GeSiO4 (Cmmm) by LDA => theoretical direct band gap 3.395 eV